According to r2SCAN+rVV10 with HSE06 band edges, tin replacing bismuth (Sn(Bi)) in BiSbTe₃ [#10] (ordered alloy, under the most favorable growth conditions for the defect, Δμ_Sn = -0.58 eV and Δμ_Bi = -0.67 eV relative to the elemental phases) (remark: an unsure finite-size correction; not checked against measurements) has an E_form at the VBM (q = -1) of 0.22 eV and a midgap formation energy of -0.08 eV.